- GaAlN2 (P3m1): HSEsol theoretical widest gap near the Fermi level 4.102 eV, theoretical gap between filled and empty levels 4.102 eV
- In5P2AsSb2 (P1), neutral As interstitial, 30-atom cell, from the pure elements: MACE-MPA-0 (machine-learned potential) defect formation energy 1.64 eV
- WMoGe2Si2 (P4mm), V substituting for W, 1 in 4: PBE density of states within about 0.4 eV of the Fermi level 0.245 states/eV per atom
- B2 PdIn, Fe-on-In substitution (Fe_In), 1 of 16 replaced: PBEsol density of states within about 0.4 eV of the Fermi level 0.419 states/eV per atom, spin polarisation near the Fermi level -19.01 %, net spin moment of the cell 3.237 μB, largest spin moment on one atom 3.118 μB
- CdI2-type ferrous bromide, two-dimensional (2D) nanosheet, 4 monolayers: LDA density of states within about 0.2 eV of the Fermi level 1.266 states/eV per atom, spin polarisation near the Fermi level -100 %, largest spin moment on one atom 3.328 μB
- B6N3As2P (P31m): PBEsol0 theoretical band gap 1.62 eV
- VTiSi2(010) surface (Cmmm), slab thickness = 4.2 Å: LDA density of states within about 0.2 eV of the Fermi level 0.849 states/eV per atom
- Ni2CuAl(110) surface (Pmm2), slab thickness = 4.2 Å: PBEsol surface energy 1.69 J/m²
- NbW2SiGe5(010) surface (Cm), slab thickness = 9.3 Å: LDA density of states within about 0.2 eV of the Fermi level 0.706 states/eV per atom
- CaN2, (100) film, about 9 Å thick, with Ba for the outermost Ca: PBE work function 1.70 eV
- TiMoGeSi3 (C2): PET-OMat-S (machine-learned potential) volume 14.3 Å³ per atom
- Re2N (P6_3/mmc), neutral interstitial N (N_i), cell size N_atoms = 24: r²SCAN density of states within about 0.4 eV of the Fermi level 0.367 states/eV per atom